Simulation summary

Crystal, System, Method, Remark, Lower limit of log10 of the uptake rate on TiN(100) over that on SiO2 (150 °C), Lower limit of log10 of the uptake rate on TiN(100) over that on SiO2 (250 °C), Lower limit of log10 of the uptake rate on TiN(100) over that on SiO2 (350 °C), Upper limit of log10 of the uptake rate on TiN(100) over that on SiO2 (150 °C), Upper limit of log10 of the uptake rate on TiN(100) over that on SiO2 (250 °C), Upper limit of log10 of the uptake rate on TiN(100) over that on SiO2 (350 °C)
bare TiN(100) versus amorphous SiO2 with 4.1 OH per nm², "initial uptake of (1-ethyl-1,4-cyclohexadiene)(ethylbenzene)ruthenium after the inhibitor bis(dimethylamino)dimethylsilane (100 Pa; a layer with a one-molecule gap in each cell wherever it stays), precursor at 10 Pa", transition-state theory on r2SCAN+rVV10 (no better than guessing on published processes), "this method missed its lab check on sticking probabilities; first steps on ideal surfaces, not a film's selectivity; one patch of a glass that a learned potential made; the limits are for a further step that takes 1 s or no time; the reference surface relaxed to a lower form; the slab has a lower form; this approach missed its lab check on selectivity; uptake on SiO2 is rough; uptake on TiN(100) is rough", 16.2, 13.4, 6.8, 19.9, 19.1, 13.9